r²SCAN with HSE06 band edges run on RhSbS3 (Pnma), antimony vacancy (remark: further charges may be stable) finished: transition level above valence band (+1/-1) = 0.08 eV, transition level below conduction band (+1/-1) = 1.16 eV, transition level above valence band (-1/-2) = 0.36 eV, transition level below conduction band (-1/-2) = 0.89 eV, transition level above valence band (-2/-3) = 0.68 eV, transition level below conduction band (-2/-3) = 0.56 eV
r2SCAN run on TiCoPtZn (F-43m), (111) slab, Zn-terminated, with Pt beneath and, on the other side, Co-terminated, with Ti beneath finished: mean surface energy = 2.32 J/m², mean tensile surface stress averaged over directions = 0.1 N/m
r²SCAN+rVV10 with HSE06 band edges run on 1T-TiS2 (P-3m1), interstitial Ti (remark: further charges may be stable; Its formation energy is below zero at every Fermi level, so either the crystal takes up this defect in bulk, or a competing phase that would limit it isn't listed) finished: transition level above valence band (+4/+3) = 0.59 eV, transition level below conduction band (+4/+3) = 0.04 eV, transition level above valence band (+3/+2) = 0.60 eV, transition level below conduction band (+3/+2) = 0.02 eV, transition level above valence band (+2/+1) = 0.61 eV, transition level below conduction band (+2/+1) = 0.01 eV
r²SCAN+rVV10 run on C5H4N2O5Pb (P2_1/c), (001) slab, terminated by H (out of PbH2O), with H (out of PbH2O), O (out of CO2N), H (out of CHON), CON (out of CHON), C3O, CON (out of CO2N), H, PbHO (out of PbH2O), PbHO (out of PbH2O) and H beneath finished: surface energy = 0.38 J/m²